{"compound": "Ni3Cr2O8", "space_group": "C2221, no. 20", "method": "r²SCAN+U", "hole effective mass along the c axis [m_e]": 2.4, "a-axis hole mass m_h,a [m_e]": 5.1, "m_h* along b [m_e]": 6.4}